| crystal | space group | case | method | remark | result |
|---|---|---|---|---|---|
| Zr4C2PSe | P-6m2 | on the lattice of Ti4C2PSe | MACE-MPA-0 (machine-learned potential) | - | elastic constant C44 241.0 GPa; Poisson's ratio (Hill average) 0.340; longitudinal speed of sound in a polycrystal 8.703 km/s; transverse speed of sound in a polycrystal 4.284 km/s; elastic Debye temperature 608.7 K |
| KH2PO3Se | Cm | - | DFT-PBEsol | - | mean electron mass 0.43 m_e |
| AlCrF6 | R-3 | - | MACE-MPA-0 (machine-learned potential) | - | shear modulus (Hill average) 49.24 GPa; Young's modulus (Hill average) 97.72 GPa; elastic constant C11 82.74 GPa; elastic constant C12 -25.72 GPa; elastic constant C13 20.02 GPa; elastic constant C33 132.1 GPa |
| AlGa3In2As6 | C222 | ε_biax = -1.5% in the (001) plane | DFT-PBEsol | doubtful: the gap is so narrow that the bands may be inverted | mean electron mass 0.03 m_e |
| post-perovskite magnesium metagermanate | Cmcm | ε_biax = +0.5% in the (001) plane | TASK | - | mean electron mass 0.36 m_e |
| ReZnPb2O6 | I4/m | - | DFT-r2SCAN | - | energy of formation -1.5 eV/atom |
| Zn4Cd2MgTe7 | R3m | - | DFT-HSE06 | - | lattice constant a 4.451 Å; lattice constant c 76.81 Å; density 5.306 g/cm³; mean distance to the nearest neighbour 2.695 Å; shortest distance from Te to its first shell of neighbours 2.658 Å; longest distance from Te to its first shell of neighbours 2.829 Å |
| 6R-tantalum(IV) selenide | - | (0001) plane strained biaxially by +1%, remaining dimensions unchanged | DFT (LDA) | - | density of states within about 0.2 eV of the Fermi level 0.656 states/eV per atom |